Computed values

Crystal & Space group & Functional & Shear modulus μ [GPa] & Young's modulus [GPa] \\
\hline
CaAg4Al8 & I4/mmm & DFT (r2SCAN) & 51 & 129 \\
Ti$_2$MoIn & P4/mmm & DFT (r2SCAN) & 62 & 162 \\
MoTeS & P-3m1 & r2SCAN+rVV10 & 22 & 56 \\
SnGe$_2$Si & I$\bar{4}$2d & DFT (r2SCAN) & 49 & 118 \\
Ti$_3$VN$_4$ & Pm$\bar{3}$m & DFT (r2SCAN) & 202 & 492 \\
Cs2PdCl6 & Fm-3m & r2SCAN+rVV10 & 9 & 23 \\
arsenopyrite-type FeAsTe & - & r2SCAN+rVV10 & 102 & 240 \\
HgAl$_2$S$_4$ & I$\bar{4}$ & DFT (r2SCAN) & 23 & 59 \\
KIr$_4$O$_8$ & I4/m & DFT (r2SCAN) & 38 & 105 \\
Nd$_4$ZnTe$_3$ & Cmmm & r2SCAN+rVV10 & 31 & 78 \\
Ba3InN & C2/m & DFT (r2SCAN) & 7 & 19 \\
Cu2InAlSe4 & I-4 & r2SCAN+rVV10 & 26 & 70 \\